DFT results

formula & case & theory & remark & segregation energy from an interstitial site in bulk Al (negative if bound) (most stable site) [eV] \\
\hline
O solute at the Σ5(210)[001] STGB in fcc Al & solute coverage of one atom per 0.89 nm² & DFT-PBEsol & the same calculation in r2SCAN missed its lab check & -0.12 \\